Calculated properties

## SnZrSe4 [I-4], +1% biaxial strain in the (001) plane
HSE06@PBE results
calculated band gap: 1.91 eV